DFT results

DFT (PBEsol) gives TiTa2Nb2N5 (C2/m, monoclinic) a density of states within about 0.4 eV of the Fermi energy of 0.365 states/eV per atom.
LDA (VWN) predicts that In substituting for Au in Au (Fm-3m) (12.5% In) (remark: doubtful: the k-mesh, or the interpolation on it, may be too coarse) has a density of states within about 0.4 eV of the Fermi energy of 0.298 states/eV per atom.
DFT (PBE) predicts that a neutral Au vacancy defect in delta-AuSn (supercell of 32 atoms) has a density of states within about 0.4 eV of the Fermi energy of 0.369 states/eV per atom.
DFT (r2SCAN) gives Ag substituting for Au in AuInSn2 (P4mm) (25% Ag) (remark: doubtful) a density of states within about 0.4 eV of the Fermi energy of 0.398 states/eV per atom.
DFT (PBEsol) gives B2 YAu a density of states within about 0.4 eV of the Fermi energy of 0.673 states/eV per atom.
DFT (PBEsol) gives neutral Al on the Nb site (14-fold site) in AlNb2 (P63/mmc, hexagonal) (supercell of 36 atoms) a density of states within about 0.4 eV of the Fermi energy of 0.683 states/eV per atom.
DFT (r2SCAN) gives Hf8Zr4AlGa3 (Fmm2, orthorhombic) a density of states within about 0.4 eV of the Fermi energy of 0.868 states/eV per atom.
DFT (PBE) predicts that WMo7N8 (Cm, monoclinic) has a density of states within about 0.4 eV of the Fermi energy of 0.402 states/eV per atom.
r2SCAN+rVV10 predicts that W4Se3Te5 (Pm, monoclinic) has a density of states within about 0.4 eV of the Fermi energy of 0.215 states/eV per atom.
MS2 gives a C-for-B substitution in orthorhombic OsB2 (with 6.25% carbon) a density of states within about 0.4 eV of the Fermi energy of 0.241 states/eV per atom.
DFT (PBEsol) predicts that a neutral Zn vacancy defect in Ni2Zn3Si (Fd-3m, cubic) (supercell of 24 atoms) (remark: doubtful) has a density of states within about 0.4 eV of the Fermi energy of 0.392 states/eV per atom.
DFT (r2SCAN) predicts that TaNbW2S8 (Imm2, orthorhombic) has a density of states within about 0.4 eV of the Fermi energy of 0.331 states/eV per atom.